First-principles data

ωB97M-V/C-PCM//B3LYP-D4 predicts that NH4⁺-assisted cleavage by F⁻ of the Si–Ge bond in a SiH(OH)2-GeH3 cluster representing SiGe in water (associative reaction path, 1 M etchant as a preformed complex, 3 added explicit waters) (remark: this method missed its lab check; ωB97M-V's barriers for Ge and SiGe are far above those from measured etch rates) has a ΔG‡(25 °C, largest rise from reactants or any earlier minimum) of 32.4 kJ mol⁻¹ and a log10 of the per-bond transition state theory rate in s⁻¹ at 25 °C with 1 M preformed etchant complex of 7.1. ωB97M-V/SMD//B3LYP-D4 predicts that aqueous-phase rupture of the Ge–Si linkage in Ge(OH)3-SiH3, a cluster mimicking SiGe, by HF2⁻ in the presence of NH4⁺ (3 explicit H2O added, c(etchant) = 1 mol/L, etchant parts already associated, a second alternative to the lowest path, associative) (remark: this method missed its lab check; a structure keeps a stray imaginary mode; ωB97M-V's barriers for Ge and SiGe are far above those from measured etch rates) has a ΔG‡(25 °C, largest rise from reactants or any earlier minimum) of 167.0 kJ mol⁻¹. ωB97M-V/C-PCM//B3LYP-D4 predicts that aqueous Hf–N bond scission via acid hydrolysis with H3O⁺ in a Hf(OH)3-NH2 cluster representing the oxidized surface of hafnium nitride (3 additional explicit water molecules, 1 M etchant, hydrolysis) (remark: this method missed its lab check; the metal has fewer neighbors than in many solids, so may react far more easily than its film; the metal may hold too few waters; ωB97M-V's barriers on metals are below measured ones) has a ΔG‡(25 °C, largest rise from reactants or any earlier minimum) of 49.3 kJ mol⁻¹ and a log10 of the pseudo-first-order Eyring rate constant per bond in s⁻¹ at 25 °C and 1 mol/L etchant of 4.2. ωB97M-V/SMD//B3LYP-D4 gives the aqueous cleavage of the Ti-N bond of Ti(OH)3-NHTi(OH)3 (a cluster model of the oxidised surface of a nitride of Ti) by water (helped by NH3) (3 additional explicit water molecules, 1 M etchant, hydrolysis) (remark: this method missed its lab check; the metal has fewer neighbors than in many solids, so may react far more easily than its film; the metal may hold too few waters; ωB97M-V's barriers on metals are below measured ones; forms with a further bridge, which can be much lower, were left out) a ΔG‡(25 °C, largest rise from reactants or any earlier minimum) of 16.2 kJ mol⁻¹ and a log10 of the pseudo-first-order Eyring rate constant per bond in s⁻¹ at 25 °C and 1 mol/L etchant of 9.9. ωB97M-V/SMD//B3LYP-D4 predicts that the Si–H bond of SiH(GeH3)2–H, a SiGe cluster model, cleaved by HF2⁻ with NH4⁺ in water (associative reaction path, 1 M etchant as a preformed complex, 3 added explicit waters) (remark: this method missed its lab check) has a ΔG‡(25 °C, largest rise from reactants or any earlier minimum) of 83.4 kJ mol⁻¹ and a log10 of the per-bond transition state theory rate in s⁻¹ at 25 °C with 1 M preformed etchant complex of -1.8. PBE0-D3(BJ)/SMD//B3LYP-D4 predicts that the aqueous cleavage of the Hf-O bond of HfF3-OSi(OH)3 (a cluster model of a silicate of Hf) by H3PO4 (3 further explicit waters, etchant at 1 mol/L, a path on which the metal first binds the new group) (remark: this method missed its lab check; the metal has fewer neighbors than in many solids, so may react far more easily than its film; the metal may hold too few waters; ωB97M-V's barriers on metals are below measured ones; forms with a further bridge, which can be much lower, were left out) has a ΔG‡(25 °C, largest rise from reactants or any earlier minimum) of 46.1 kJ mol⁻¹ and a log10 of the pseudo-first-order Eyring rate constant per bond in s⁻¹ at 25 °C and 1 mol/L etchant of 4.7. r2SCAN-D4/SMD//B3LYP-D4 gives the aqueous cleavage of the Si-O bond of Si(OH)3-OAs(OH)2 (a cluster model of arsenic-doped oxide) by water (helped by NH3) (3 added explicit waters, c(etchant) = 1 mol/L, along the associative path) (remark: this method missed its lab check) a ΔG‡(25 °C, largest rise from reactants or any earlier minimum) of 45.8 kJ mol⁻¹ and a log10 of the pseudo-first-order Eyring rate constant per bond in s⁻¹ at 25 °C and 1 mol/L etchant of 4.8. ωB97M-V/SMD//B3LYP-D4 gives Sn-O bond breaking by acid hydrolysis (H3O⁺, aqueous) in the Sn(OH)2F-OSn(OH)3 cluster model of SnO2 (3 additional explicit water molecules, 1 M etchant, hydrolysis) (remark: this method missed its lab check; the metal has fewer neighbors than in many solids, so may react far more easily than its film; the metal may hold too few waters; ωB97M-V's barriers on metals are below measured ones; forms with a further bridge, which can be much lower, were left out) a ΔG‡(25 °C, largest rise from reactants or any earlier minimum) of 50.5 kJ mol⁻¹ and a log10 of the pseudo-first-order Eyring rate constant per bond in s⁻¹ at 25 °C and 1 mol/L etchant of 3.9. ωB97M-V/C-PCM//B3LYP-D4 gives the Ge–H bond of the SiGe model cluster Ge(SiH3)3–H oxidized by aqueous CH3C(O)OOH in the presence of HF (3 additional explicit water molecules, 1 M preassociated etchant, single-step oxidation) (remark: this method missed its lab check; B3LYP-D4 and ωB97M-V disagree, so the saddle may be misplaced; probably too high, as this functional overestimates saddles with a long O-O bond; ωB97M-V's barriers for Ge and SiGe are far above those from measured etch rates) a ΔG‡(25 °C, largest rise from reactants or any earlier minimum) of 137.4 kJ mol⁻¹ and a log10 of the per-bond transition state theory rate in s⁻¹ at 25 °C with 1 M preformed etchant complex of -11.3. r2SCAN-D4/SMD//B3LYP-D4 gives the etch reaction of SiHF2-SiH3 with NH4⁺/F⁻ (silicon cluster model, Si-Si bond breaking, aqueous) (associative reaction path, 1 M etchant as a preformed complex, 3 added explicit waters) (remark: this method missed its lab check) an effective activation Gibbs energy at 25 °C (maximum rise above the lowest preceding minimum, reactants and off-path minima included) of 69.8 kJ mol⁻¹ and a log10 of the per-bond transition state theory rate in s⁻¹ at 25 °C with 1 M preformed etchant complex of 0.6. PBE0-D3(BJ)/SMD//B3LYP-D4 predicts that aqueous hydrolysis of the silicon–nitrogen bond by H2O in silicon nitride modeled as the Si(OH)3-NHSi(OH)3 cluster (3 further explicit waters, in pure water, a second alternative to the lowest path found, associative path) (remark: this method missed its lab check; ωB97M-V's Si-N barriers are far below those from measured etch rates) has a ΔG‡(25 °C, largest rise from reactants or any earlier minimum) of 66.3 kJ mol⁻¹. LC-ωPBE-D3(BJ)/SMD//B3LYP-D4 predicts that the aqueous cleavage of the Si-Si bond of Si(OH)-Si across the dimer of a nine-atom cage cut from Si(100) and capped with H (a cluster model of silicon) by F⁻ (3 added explicit waters, c(etchant) = 1 mol/L, along the associative path) (remark: this method missed its lab check) has a ΔG‡(25 °C, largest rise from reactants or any earlier minimum) of 58.9 kJ mol⁻¹ and a log10 of the pseudo-first-order Eyring rate constant per bond in s⁻¹ at 25 °C and 1 mol/L etchant of 2.5. DLPNO-CCSD(T)/CBS//B3LYP-D4 plus ωB97M-V/SMD solvation gives the wet-etch scission of the Si-Si bond of the Si-rich SiN_x model cluster Si(NH2)3-SiH3 by OH⁻ (3 added explicit waters, c(etchant) = 1 mol/L, along the associative path) (remark: this method missed its lab check) a ΔG‡(25 °C, largest rise from reactants or any earlier minimum) of 62.7 kJ mol⁻¹ and a log10 of the pseudo-first-order Eyring rate constant per bond in s⁻¹ at 25 °C and 1 mol/L etchant of 1.8. ωB97M-V/C-PCM//B3LYP-D4 predicts that the aqueous Zr(OH)3-OZr(OH)3 + H2O2 reaction (Zr–O cleaved, etchant O–O bond preserved, ZrO2 cluster model) (3 additional explicit waters, etchant concentration 1 mol/L, via initial coordination of the entering group to the metal) (remark: this method missed its lab check; the metal has fewer neighbors than in many solids, so may react far more easily than its film; the metal may hold too few waters; ωB97M-V's barriers on metals are below measured ones; forms with a further bridge, which can be much lower, were left out) has a ΔG‡(25 °C, largest rise from reactants or any earlier minimum) of 55.0 kJ mol⁻¹ and a log10 of the pseudo-first-order Eyring rate constant per bond in s⁻¹ at 25 °C and 1 mol/L etchant of 3.2. LC-ωPBE-D3(BJ)/SMD//B3LYP-D4 gives the aqueous oxidation of the Si-Si bond of SiH(SiH3)2-SiH3 (a cluster model of silicon) by HO2⁻ (2 further explicit waters, etchant at 1 mol/L, an alternative to the lowest path found, multistep oxidation) (remark: this method missed its lab check) a ΔG‡(25 °C, largest rise from reactants or any earlier minimum) of 87.2 kJ mol⁻¹. ωB97M-V/SMD//B3LYP-D4 predicts that hydrolysis of the Si–O bond in the SiO2 cluster model Si(OH)F2-OSiH3 by H2O in aqueous solution (microsolvated with 1 extra H2O, in neat H2O, associative (via adduct)) (remark: this method missed its lab check) has a ΔG‡(25 °C, largest rise from reactants or any earlier minimum) of 63.6 kJ mol⁻¹ and a common logarithm of the transition-state theory (TST) rate per bond per second in pure water at 25 °C of 1.7.